Simulation summary

Q: What does r2SCAN+D3(BJ)-ATM+SOC give for LaRhSn3 [I4mm, #107] (remark: doubtful: it includes the strain energy of another functional's geometry)?
A: The ΔH_f is -0.72 eV/atom.

Q: What does HSE06 give for W_Mo× in ordered W0.875Mo0.125 [Im-3m, #229] (32-atom supercell, Mo-rich conditions) (remark: doubtful: it includes the strain energy of another functional's geometry)?
A: The ΔE_f is 0.02 eV.

Q: What does HSE06+D3(BJ) give for ordered W0.4Mo0.6Se2 [Cm, #8]?
A: The calculated smallest valence-to-conduction band gap at the same k-point is 1.932 eV and the reciprocal of the direction-averaged inverse hole effective mass is 0.809 m_e.
In experiments on W0.4Mo0.6Se2 (alloy, P63/mmc), the smallest direct gap is 1.55 eV (single crystal, 300 K, A exciton transition energy, exciton binding not added, piezoreflectance).

Task: estimate the r2SCAN result for the (11-20) face of Ni3Cu [R-3m, #166] (6.2 Å thick layer).
Answer: net magnetization 0.54 μ_B/atom

Q: What does r2SCAN give for a neutral Sc vacancy in Sc2FePt [Fm-3m] (32-atom cell, from the pure elements)?
A: The ΔE_f is 3.92 eV.

Q: What does r2SCAN give for S_As in Ga6P4AsSb [Pm, #6] (1-in-4 replacement)?
A: The lattice constant a is 6.844 Å, the length of lattice vector b is 3.970 Å, the lattice parameter c is 9.718 Å, the mean distance between the dopant and its 4 nearest neighbours is 2.454 Å and the ΔV_atom/V_atom is 0.105 %.

Q: What does HSE06 give for Gd_Ca in brownmillerite dicalcium aluminate (1-in-8 replacement)?
A: The calculated largest eigenvalue gap in the neighborhood of the Fermi level is 3.696 eV, the calculated gap between the highest occupied and lowest unoccupied levels is 1.012 eV, the net spin magnetic moment per cell is 6 μB and the max. atomic spin moment m_s is 6.840 μB.

Q: What does LDA give for V_Ir× (14-fold site) in Mg2Ir5AlB2 [P4/mbm, #127] (supercell size: 40 atoms, reference: pure elements) (remark: doubtful: it includes the strain energy of another functional's geometry)?
A: The ΔE_f is 2.13 eV.

Task: estimate the PBEsol result for the (0001) face of Mo2Cr [P-3m1, #164] (5.3 Å thick layer).
Answer: surface energy σ 3.19 J/m^2

Q: What does optPBE-vdW give for the (010) face of MgCd2S3 [Cmc21, #36] (3.5 Å thick layer)?
A: The calculated smallest valence-to-conduction band gap at the same k-point is 2.460 eV.

Task: estimate the LDA result for the (001) face of RhSbS [P213, #198] (6.0 Å thick layer).
Answer: electron affinity (EA) 4.77 eV

Q: What does r2SCAN+rVV10 give for Ca_Na in NaNiSO4F [C2/c, #15] (1-in-4 replacement) (remark: not the ground state)?
A: The calculated largest eigenvalue gap in the neighborhood of the Fermi level is 2.217 eV and the calculated gap between the highest occupied and lowest unoccupied levels is 0.000 eV.